DFT results

With r2SCAN + SOC, we obtain for holes in Zn3TeSe2 (space group Cc) a thermoelectric power at room temperature and a carrier density of 1e+18 cm⁻³ of 458 uV/K, a thermoelectric power at room temperature and a carrier density of 1e+19 cm⁻³ of 272 uV/K, a thermoelectric power at room temperature and a carrier density of 1e+20 cm⁻³ of 124 uV/K and a thermoelectric power at room temperature and a carrier density of 1e+21 cm⁻³ of 41 uV/K. Calculations on electrons in RbBa4Sb3O (space group I4/mcm) with HSE06 + SOC yield a thermoelectric power at room temperature and a carrier density of 1e+18 cm⁻³ of -705 uV/K, a thermoelectric power at room temperature and a carrier density of 1e+19 cm⁻³ of -507 uV/K, a thermoelectric power at room temperature and a carrier density of 1e+20 cm⁻³ of -308 uV/K and a thermoelectric power at room temperature and a carrier density of 1e+21 cm⁻³ of -103 uV/K.